First-principles data

## IrSc6O12 [R-3]
PET-OMat corrected by r2SCAN results
difference between the largest and the smallest expansion along the cell's axes, from 300 K to 1200 K, in dynamics under a potential corrected by DFT: 2.8 10⁻⁶/K
size of the mean linear thermal expansion from 300 to 1200 K: 10.6 10⁻⁶/K

## SnVO4 [I41md], temperature: 1200
PET-OMat corrected by r2SCAN results
difference between the largest and the smallest expansion along the cell's axes, from 300 K to 1200 K, in dynamics under a potential corrected by DFT: 3.3 10⁻⁶/K
size of the mean linear thermal expansion from 300 to 1200 K: 9.4 10⁻⁶/K